DFT results

Within DFT-r2SCAN, cubic Be<sub>20</sub>Fe<sub>2</sub>Re [Fd-3m] is found to have a bulk modulus of 154 GPa.
tetragonal vanadium monoxide [P4<sub>2</sub>/mmc] was studied in r2SCAN+U, where its net magnetic moment μ equals 0.00 μB per atom.
monoclinic PdFeCu<sub>3</sub>O<sub>8</sub> [C2] was studied in DFT-r2SCAN, where its average volume per atom equals 10.4 Å3/atom.
V2OF2 [P-3m1] was studied in r2SCAN+U, where its enthalpy of formation equals -2.58 eV atom⁻¹.
monoclinic CoCuF<sub>6</sub> [C2] was studied in r2SCAN+U, where its average volume per atom equals 10.8 Å3/atom.
Within r2SCAN+rVV10, 3R-molybdenum disulphide [R3m] is found to have an E<sub>exf</sub> per unit area of 22.3 meV Å⁻².
Within DFT-r2SCAN, trigonal Al<sub>2</sub>Fe<sub>9</sub>Ti<sub>7</sub> [P-31m] is found to have a net magnetic moment μ of 0.00 μB per atom.
Within DFT-r2SCAN, LaAg2F9 [P4/nbm] is found to have an average volume per atom of 18.4 Å3/atom.
triclinic OsSBr<sub>7</sub> [P1] was studied in r2SCAN+rVV10, where its net magnetic moment μ equals 0.00 μB per atom.
trigonal CuNi<sub>2</sub>Co<sub>3</sub> [P-3m1] was studied in r2SCAN+rVV10 (remark: the magnetic order is undecided), where its net magnetic moment μ equals 1.13 μB per atom.
Within DFT-PBE, monoclinic Ta<sub>4</sub>Sc<sub>3</sub>La<sub>2</sub>N<sub>11</sub> [C2/m] (NSP calculation) is found to have an elastic shear modulus of 137 GPa and an elastic modulus of 340 GPa.
Within r2SCAN0, rhombohedral sodium magnesium fluoride [R-3c] is found to have a net magnetic moment μ of 0.00 μB per atom.
Within DFT-r2SCAN, EuB2O3F2 [Pmn21] is found to have a crystal density of 4.89 g/cm3, a signed distance to the hull of all other phases (positive above) of 109 meV/atom and an E<sub>coh</sub> per atom of 6.17 eV atom⁻¹.
Within r2SCAN+rVV10, Li2Mg(CO3)2 [P-1] is found to have a bulk modulus of 80 GPa.
Within DFT-HSE06, SnReF8 [P4/mmm] is found to have an average volume per atom of 13.4 Å3/atom.
Within DFT-PBE, tetragonal FeHfH<sub>8</sub> [I-4m2] is found to have a crystal density of 6.31 g/cm3 and an E<sub>coh</sub> per atom of 3.03 eV atom⁻¹.
rhombohedral Fe<sub>3</sub>MoS<sub>6</sub>O<sub>24</sub> [R3] was studied in DFT-r2SCAN, where its net magnetic moment μ equals 0.35 μB per atom.
BaY2Se4 [Pm] was studied in HSEsol, where its enthalpy of formation equals -2.21 eV atom⁻¹.
AuGa [Pnma] was studied in DFT-r2SCAN, where its net magnetic moment μ equals 0.00 μB per atom.
cubic lead carbonate [P2<sub>1</sub>3] was studied in a fit to the RPA's screening (on r2SCAN's bands), where its inverse screening length μ equals 1.22 Å⁻¹.
Within DFT-HSE06, monoclinic MoNaClF<sub>3</sub> [Cc] is found to have a computed minimum vertical gap between the valence and conduction bands of 3.86 eV.
Within DFT-r2SCAN, orthorhombic CaPtC<sub>2</sub>N<sub>2</sub> [Immm] is found to have an enthalpy of formation of -0.45 eV atom⁻¹.
tetragonal AlYLi<sub>2</sub>O<sub>4</sub> [I-42m] was studied in DFT-r2SCAN, where its net magnetic moment μ equals 0.00 μB per atom.
Within DFT-r2SCAN, tetragonal calcium titanium oxide perovskite is found to have a net magnetic moment μ of 0.00 μB per atom.
hexagonal Be<sub>3</sub>FeMo<sub>2</sub> [P6<sub>3</sub>/mmc] was studied in DFT-r2SCAN, where its crystal density equals 6.93 g/cm3, its signed distance to the hull of all other phases (positive above) equals 65 meV/atom, its E<sub>coh</sub> per atom equals 4.74 eV atom⁻¹ and its electronic DOS g(E<sub>F</sub>) equals 0.40 per eV per atom.
rhombohedral RhFeCa<sub>3</sub>O<sub>6</sub> [R-3c] was studied in DFT-r2SCAN, where its largest site-resolved magnetic moment equals 3.84 μ_B, its net magnetization equals 0.00 T and its E(lowest non-FM order) − E(FM) equals -2 meV per magnetic atom.
Within DFT-r2SCAN, Sm3Bi5 [I4/mmm] is found to have an enthalpy of formation of -0.78 eV atom⁻¹.
tetragonal CoHf<sub>2</sub>H<sub>5</sub> [I4cm] was studied in DFT-r2SCAN, where its computed energy band gap equals 0.00 eV.
hexagonal Pt<sub>3</sub>Ni<sub>3</sub>GeSi<sub>2</sub> [P-62m] was studied in DFT-r2SCAN, where its bulk modulus equals 216 GPa.
orthorhombic TlRbCl<sub>2</sub>F<sub>2</sub> [Cmcm] was studied in HSEsol, where its net magnetic moment μ equals 0.00 μB per atom.
Within DFT-r2SCAN, orthorhombic Zn<sub>2</sub>BeLi<sub>3</sub>As<sub>3</sub> [Imm2] is found to have a net magnetic moment μ of 0.00 μB per atom.
monoclinic Co<sub>2</sub>Cs<sub>5</sub>O<sub>7</sub> [P2<sub>1</sub>/c] was studied in r2SCAN+U, where its enthalpy of formation equals -1.30 eV atom⁻¹.